Simulation summary

1. rock-salt samarium(II) telluride, explicit 4f valence electrons: HSEsol spin contribution to the Sm magnetic moment 5.92 μB